Calculated properties

K2LiNp3S8 (P1), 237Np Mössbauer spectrum
functional: r²SCAN+rVV10
mean isomer shift against NpAl2: -9 mm/s

Np (Pnma), 237Np Mössbauer spectrum
functional: r²SCAN
mean isomer shift against NpAl2: -7 mm/s